First-principles data

We ran GGA-PBEsol on the point defect C_Si in C54-Si₂Ti (remark: not checked against measurements) and found that its formation energy change ΔE_form for a -1.5% hydrostatic change in cell volume is -105 meV, its formation energy change ΔE_form for a +1.5% hydrostatic change in cell volume is 98 meV, its formation energy shift under -2% in-plane biaxial strain on (001) is -202 meV, its formation energy shift under +2% in-plane biaxial strain on (001) is 131 meV, its strain-induced shift in formation energy, uniaxial stress along [100], ε = -1% is -28 meV and its strain-induced shift in formation energy, uniaxial stress along [100], ε = +1% is 20 meV.
When a Zn atom (bonded to 5 O; 2.53 Å from the defect) at interstitial H (charge -1; as a hydroxyl; nearest metals Zn at 2.5 Å, Ga at 2.8 Å, In at 2.9 Å, Zn at 3.0 Å and Ga at 3.1 Å) in amorphous InGaZnO4 (cooled at 270 K/ps) is calculated with HSE06 on r²SCAN geometries (remark: such values missed their lab check; a learned potential made the glass; metals trap two of the electrons, and in HSE06 such forms are almost never as stable as charge +1; includes a lasting rearrangement of the glass), the nuclear quadrupole coupling constant C_Q of ⁶⁷Zn is 23.1 MHz.
When PPtSc (Pnma) (r2SCAN-optimized geometry with lattice parameters b < a < c) is calculated with r²SCAN+SOC (remark: its Fermi surface is small, so slight doping could change this greatly), the ρ₀λ product along a (constant mean free path approximation) is 196 ×10⁻¹⁶ Ω m², the ρλ along the b axis at constant λ is 150 ×10⁻¹⁶ Ω m², the product of bulk resistivity and electron mean free path for current along c, with constant mean free path is 203 ×10⁻¹⁶ Ω m² and the resistivity-mean free path product ρλ in the constant-λ approximation (from the orientationally averaged conductivity) is 180 ×10⁻¹⁶ Ω m².
We ran r²SCAN+rVV10 on the reaction O-H* + HfCp(NMe2)3 → O-Hf(C5H5)(NMe2)2* + HNMe2 (HfCp(NMe2)3 = (cyclopentadienyl)tris(dimethylamido)hafnium) at a full inhibitor layer of iodoethane (bound by EtI → C2H5* + I*; 1.7 per nm²) on amorphous HfO₂ surface bearing 6.7 OH groups per nm² (simulation cell cross-section 1.19 nm²) (remark: not checked against measurements; a spectator ligand has slipped on or left its metal; one patch of a glass that a learned potential made) and found that its reaction energy to the adsorbed products, relative to the separated reactants is -1.09 eV.
When the aqueous-phase conversion of [Ti(OH)₄(H₂O)₂] to [TiCl(OH)₃(H₂O)₂] with uptake of Cl⁻ and H⁺ and release of H₂O is calculated with r²SCAN-D4/SMD//B3LYP-D4 with no outer waters and a literature proton hydration energy (remark: not checked against measurements, and ωB97M-V/SMD's mean absolute error on binding constants is 8.1 log units), the log Keq at 25 °C is 10.2.
When Zr solute substituting for Mo at the 71° mixed dislocation with Burgers vector 1/2⟨111⟩ in Mo (Im-3m) (b = 1/2⟨111⟩, line direction ⟨111⟩, slip plane (110), defect spacing of 8.1 Å along the line) is calculated with r²SCAN on PBEsol geometries (remark: this method missed its lab check in other metals), the defect–dislocation binding energy, positive for attraction is 0.83 eV.
We ran DD-RSH-CAM on the point defect Au_Zr in HfO₄Zr (P-1) (alloy with ordered site occupancies) and found that its shortest Au–O separation, defect charge -3 is 2.05 Å and its Au displacement from the ideal lattice site, charge state -3 is 0.93 Å.
When the reaction C2H3O2* + H2O → AcOH + OH* at a full inhibitor layer of acetic acid (bound by AcOH → C2H3O2* + ½ H2; 6.7 per nm²) on clean Cu(111) (simulation cell cross-section 1.48 nm²) is calculated with rev-vdW-DF2//r²SCAN+rVV10 (remark: r2SCAN+rVV10 missed its lab check on layers' densities and losses; includes a rearrangement of the surface; other bonds change too), the ETS − EIS, with the adsorbed state as initial state (IS) is 0.42 eV.
We ran optB88-vdW//rev-vdW-DF2 on splitting of adsorbed cyclo[CH(SiCl₂)CHCHCHCH] into adsorbed Cp and adsorbed SiCl₂ on the Co/Si-terminated (110) facet of CoSi₂ (remark: the same calculation in rev-vdW-DF2 missed its lab check; the saddle has no imaginary mode on a rigid slab) and found that its barrier height from the adsorbed reactant to the transition state is 0.80 eV.
We ran r2SCAN meta-GGA on a vacancy of O in alpha-Al2O3 (R-3c) (charge +2) (remark: such values missed their lab check) and found that its initial-state chemical shift of the O 1s binding energy with respect to the defect-free host, averaged over 2 atoms located 2.4 Å from the center of the defect is 1.21 eV, its initial-state O 1s core-level binding energy shift relative to the pristine crystal, averaged over 2 atoms at 2.6 Å from the defect center (lower value of 2 inequivalent site types at that distance) is 0.94 eV, its mean O 1s BE shift vs. defect-free bulk in the initial-state approximation (2 atoms 2.6 Å from the defect centre, higher-valued of 2 groups at this distance) is 1.20 eV, its initial-state chemical shift of the O 1s binding energy with respect to the defect-free host, averaged over 2 atoms located 2.7 Å from the center of the defect is 1.08 eV, its oxygen 1s initial-state core-level shift (CLS) in binding energy with respect to the pristine crystal, for the one atom with the lower value among 2 inequivalent types 2.8 Å from the center of the defect is 0.86 eV and its mean O 1s BE shift vs. defect-free bulk in the initial-state approximation (2 atoms 2.8 Å from the defect centre, higher-valued of 2 groups at this distance) is 0.94 eV.
We ran a mean-field microkinetic model on optB88-vdW//rev-vdW-DF2 (worse than guessing on published processes) on thermal ALD of Ru on Ru(0001) from [RuCl2(CO)3]2, then N2O (doses: 10 Pa for 2 s then 100 Pa for 10 s, with 5 s purges) (remark: this model missed its lab check; the model has no sink for the precursor's carbon, so any that stays limits growth; no growth of Ru, with solid RuO2 favoured; that may be false, as this functional puts deposition too far uphill; not yet steady) and found that its net areal density of Ru atoms added per cycle at 100 °C is 0.00 atoms/nm².
We ran r²SCAN+rVV10 with HSE06 band edges on the point defect Si_Mo in 2H-MoTe₂ (P6₃/mmc) and found that its acceptor level (0/-1) above Ev is 0.67 eV and its acceptor level (0/-1) below Ec is 0.52 eV.
When the clean Ni(100) surface after uptake of 12.5 N atoms/nm² (0.96 nm^2 surface supercell) is calculated with r²SCAN+rVV10 (remark: a lower structure may exist; a rebuilt layer, which a real surface needn't reach; from a provisional projection; its electronic state is in doubt; the slab may be too thin), the N-Ni ICOHP (avg.), added N attached to 5 Ni is -3.49 eV and the mean ICOBI per N–Ni bond, added N with 5 Ni neighbors is 0.44.
We ran r²SCAN on r²SCAN+rVV10 geometries on an F atom (in F4S, which has no bond to the surface; bonded to S; one of 2 alike) of reacted SF6 (split into F4S (with no bond to the surface) and 2 × F (on Ti)) on TiN(111) with a mixed O/OH termination (O:OH = 2:1) filling all sites of the next N layer (θ = 1.08 nm⁻²) (remark: an idealized termination; other products may be lower) and found that its Bader charge on F in the ground state is -0.66 e and its max–min spread in initial-state F 1s chemical shifts among like atoms is 0.09 eV.
We ran HSE06-D3(BJ)//r²SCAN+rVV10 on an inhibitor layer of (dimethylamino)dimethyl(3,3,3-trifluoropropyl)silane (bound by SiMe2(C2H4CF3)(NMe2) + H* → SiC5H10F3* + C2H7N) on model SiOCH: methylated a-SiO₂, 2.8 Si-CH₃ nm⁻², 1.4 OH nm⁻² (simulation cell cross-section 1.45 nm²) (remark: r2SCAN+rVV10 missed its lab check on layers' densities and losses; another form might fill its gaps; one patch of a glass that a learned potential made; the slab may have a lower form) and found that its saturation packing density, limited by available sites or by a loss of over 0.5 eV in energy gain relative to the first molecule is 0.7 molecules per nm².
When a shorted capacitor of tetragonal (P4mm) PbTiO3 (001) between SrO-ended SrRuO3(001) electrodes (17 cation planes thick, ending in TiO2, cubic perovskite SrRuO3 strained to fit the film, abrupt single-domain model, with Zr in place of all the outermost cations at its top interface, polarized toward the top interface) is calculated with r²SCAN+rVV10 (remark: not checked against measurements), the mid-film ε⊥ (vs. bulk clamped to the film's in-plane lattice) is -2.8 % and the mean out-of-plane polar shift between the cation and anion sublattices in the bulk is 0.41 Å.
We ran B2GP-PLYP-D3(BJ)//ωB97X-D3(BJ) on the gas-phase ion-pair formation e⁻ + Zn(tBu) → Zn⁺ + tBu⁻ + e⁻ (remark: not checked against measurements) and found that its thermochemical threshold Eth(0 K) is 9.70 eV.
We ran PBE0-D3(BJ) on gaseous Mo(Me-amd)3 (Me-amd: N,N'-dimethylacetamidinato) and found that its Mo-N bond length (central atom to ligand) is 2.158 Å, its central Mo atomic charge from intrinsic atomic orbitals is 1.21 e and its Bader charge of the central Mo atom is 1.86 e.
When an ordered monolayer of the alcohol C8H18O (R-OH → RO* + H*, R = octyl, H* on a surface anion) on bare anatase TiO2(101) is calculated with rev-vdW-DF2 (remark: not checked against measurements; a small difference, which magnifies errors; at one density or more, protons moved, so the layer isn't quite the equation's product), the grafting energy per additional molecule between grafting densities of 2.58 and 3.45 nm⁻² (negative = favourable) is -1.3 eV and the grafting energy per additional molecule between grafting densities of 3.45 and 5.17 nm⁻² (negative = favourable) is -1.7 eV.
When bis(2,4-dimethylpentadienyl)ruthenium adsorbed on a full inhibitor layer of acetic acid (bound by AcOH + NH2* → C2H3O2* + NH3; 4.3 per nm²) on amorphous Si₃N₄, surface groups: 4.3 NH₂/nm² + 4.3 NH/nm² (simulation cell cross-section 1.16 nm²) is calculated with rev-vdW-DF2//r²SCAN+rVV10 (remark: not checked against measurements; one patch of a glass that a learned potential made; the slab has a lower form), the non-dissociative adsorption energy (negative if bound) is -0.67 eV.
When the point defect As_N in c-BN (N_defect = 1e20 cm^-3, charge state +2, free-carrier scattering omitted) is calculated with r²SCAN + T-matrix and Boltzmann transport (remark: this method missed its lab check on dopants that give free carriers; rough, as its electronic state depends on the k-points; the force constants are rough), the κ_lat at 300 K with the defects modeled as pure mass disorder is 346 W/m·K.
We ran a collision-limit estimate on CCSD(T)//PBE0-D3(BJ) on the gas-phase reaction Ru(C6H6)(cod) → Ru(C6H6) + cod (cod: 1,5-cyclooctadiene) (remark: not checked against measurements) and found that its maximum possible log10 k∞ at 200 °C, k∞ in s⁻¹ is -21.7, its maximum possible log10 k∞ at 300 °C, k∞ in s⁻¹ is -14.3 and its maximum possible log10 k∞ at 400 °C, k∞ in s⁻¹ is -9.1.
We ran r²SCAN+rVV10//rev-vdW-DF2 on the reaction OOH* → O2* + H* on Rh(111) (remark: not checked against measurements; a bond is so stretched that an adsorbate may be little more than its pieces; the slab's lower magnetic state isn't used) and found that its ΔE of reaction with adsorbates at infinite separation is -0.60 eV.
We ran r2SCAN meta-GGA on a substrate-free layer, 0.6 nm thick, parallel to the (001) plane of PtSi (Pnma) (8 atomic layers thick, terminated on each side by Si 0.66 Å above the next Pt plane before relaxation, current in the [010] direction at 300 K) (remark: not checked against measurements) and found that its Sharvin conductance per unit width is 6.84 G₀/nm, its G_ballistic/A is 0.890 ×10¹⁵ S/m², its per-area ballistic conductance ratio (G/A)/(G/A)_bulk is 2.07 and its σ/σ_bulk (same constant τ) is 1.79.
We ran r2SCAN meta-GGA on the point defect Nᵢ in AlNi (Pm-3m) (remark: not checked against measurements) and found that its relative formation energy of N (most stable site = 0) under extreme Ni-rich conditions, at which a native defect forms at no energy cost is 0.00 eV, its relative formation energy of N (most stable site = 0) under extreme Al-rich conditions, at which a native defect forms at no energy cost is 1.00 eV and its relative formation energy of N (most stable site = 0) at chemical potentials midway between the two limits is 0.49 eV.
When t-phase HfO₂ (P42/nmc) doped with 12.5% Nb (cation-site basis) and 6.25% N (anion-site basis) (unstressed, disorder represented by a single Hf₂₈Nb₄O₆₀N₄ quasirandom cell) is calculated with r²SCAN+rVV10 (remark: this method missed its lab check), the energy relative to the polar orthorhombic Pca2_1 phase is 63.1 meV per formula unit.
When an In atom (neighbours O at 2.06, 2.08, 2.12, 2.12 and 2.62 Å; nearest metal Zn at 3.00 Å; 2.59 Å from the defect) at an O vacancy (charge +2; the missing O was bonded to 2 In and 1 Zn; nearest metals In at 2.6 Å, In at 2.6 Å, Zn at 2.9 Å, Ga at 3.1 Å and In at 3.5 Å) in a-In–Ga–Zn–O with cation ratio In:Ga:Zn = 3:1:1 is calculated with r2SCAN meta-GGA (remark: such values missed their lab check, which had only other elements; a learned potential made the glass; includes a lasting rearrangement of the glass), the indium-115 quadrupolar coupling C_Q is 427 MHz and the η (EFG) is 0.27.
We ran LAK on MgPPd₅ (P4/mmm) (r2SCAN-optimized geometry) and found that its ρ₀λ product along a (constant mean free path approximation) is 21.1 ×10⁻¹⁶ Ω m², its product of bulk resistivity and electron mean free path for current along c, with constant mean free path is 13.9 ×10⁻¹⁶ Ω m² and its resistivity-mean free path product ρλ in the constant-λ approximation (from the orientationally averaged conductivity) is 18.0 ×10⁻¹⁶ Ω m².
When the reaction BO* → B* + O* on Al/Co-terminated CoAl(110) is calculated with RPBE//rev-vdW-DF2 (remark: not checked against measurements), the ΔE of reaction with adsorbates at infinite separation is 0.90 eV.
We ran r2SCAN meta-GGA on C on P's site in zinc-blende AlP (F-43m) and found that its Bader charge of the C atom in charge state -1 is -2.92 e.
We ran ωB97M-V//ωB97X-D3(BJ) on F⁻ formation from gaseous CrOF₃ by electron-induced ion-pair dissociation, leaving CrOF₂⁺ (remark: not checked against measurements; the double hybrid and the other functionals disagree) and found that its thermochemical threshold Eth(0 K) is 11.42 eV.
When H2 adsorbed on 2×1-reconstructed Si(100) with both atoms of each dimer terminated by one H apiece (simulation cell cross-section 1.18 nm²) is calculated with HSE06-D3(BJ)//r²SCAN+rVV10 (remark: not checked against measurements), the non-dissociative adsorption energy (negative if bound) is -0.08 eV.